Calculated properties

A Ga atom (bonded to 4 O; 2.82 Å from the defect) at an O vacancy holding one H (charge +1; as H on metal; the missing O was bonded to 1 In, 1 Ga and 1 Zn; nearest metals Zn at 1.8 Å, In at 2.0 Å, Ga at 2.8 Å, Zn at 3.0 Å and Zn at 3.3 Å) in amorphous InGaZnO4 of low density (5.24 g/cm³) was studied in LAK on r2SCAN geometries (remark: such values missed their lab check; a learned potential made the glass; the structure isn't a minimum in HSE06), where its ⁷¹Ga quadrupolar coupling constant C_Q equals 29.9 MHz.